Simulation summary

Task: estimate the r2SCAN+U result for hexagonal KCoAsO4 (space group #173).
Answer: theoretical density 3.45 g/cm³ and formation energy with respect to competing phases 35 meV/atom

Task: estimate the r2SCAN+U result for tetragonal TaMoO4 (space group #109).
Answer: theoretical density 7.85 g/cm³ and formation energy with respect to competing phases -47 meV/atom

Task: estimate the r²SCAN result for triclinic Mg2Mn3Si5N10 (space group #1).
Answer: theoretical density 3.88 g/cm³, formation energy with respect to competing phases 74 meV/atom and energy of cohesion 5.32 eV per atom

Task: estimate the r²SCAN result for MnVO4 (space group Pnc2).
Answer: theoretical density 4.92 g/cm³, formation energy with respect to competing phases 38 meV/atom, energy of cohesion 5.52 eV per atom and density of states at the Fermi level 0.22 per eV per atom

In the lab, Ag2Te (P21/c) shows a cohesive energy of 2.82 eV per atom (heats of formation). In the lab, Ag2Te (hessite, P21/c) shows a density of 8.405 g/cm³ (X-ray density).
Task: estimate the GGA-PBE result for cubic silver telluride (space group #221).
Answer: theoretical density 1.94 g/cm³, formation energy with respect to competing phases 299 meV/atom and energy of cohesion 2.25 eV per atom

Task: estimate the GGA-PBE result for TaW2 (space group Cmcm).
Answer: theoretical density 18.16 g/cm³, energy of cohesion 8.41 eV per atom and density of states at the Fermi level 0.41 per eV per atom

Task: estimate the GGA-PBE result for tetragonal RbMnF4 (space group #140).
Answer: theoretical density 3.22 g/cm³ and energy of cohesion 4.15 eV per atom

Task: estimate the r²SCAN result for orthorhombic Co6Ga2Se7S2 (space group #22).
Answer: theoretical density 5.06 g/cm³ and energy of cohesion 3.83 eV per atom

Task: estimate the r²SCAN result for tetragonal Ta2Ni2Ga (space group #127).
Answer: theoretical density 12.76 g/cm³, formation energy with respect to competing phases 90 meV/atom, energy of cohesion 5.88 eV per atom and density of states at the Fermi level 0.47 per eV per atom

Q: What does r2SCAN+rVV10 give for tetragonal K2OsI6 (space group #139)?
A: The theoretical density is 5.07 g/cm³ and the energy of cohesion is 2.82 eV per atom.

Q: What does r²SCAN give for orthorhombic Ca4LaSbTe4 (space group #63)?
A: The theoretical density is 4.65 g/cm³, the formation energy with respect to competing phases is 38 meV/atom and the energy of cohesion is 4.20 eV per atom.

Q: What does GGA-PBE give for Sc3BiN (space group Pm-3m)?
A: The theoretical density is 6.49 g/cm³, the formation energy with respect to competing phases is 103 meV/atom, the energy of cohesion is 5.03 eV per atom and the density of states at the Fermi level is 0.85 per eV per atom.